Calculations on SnTiSe$_2$Te$_2$ (P3m1) with rVV10 yield an elastic constant C33 of 34.50 GPa, an elastic constant C44 of 4.68 GPa and a Poisson's ratio (Hill average) of 0.351.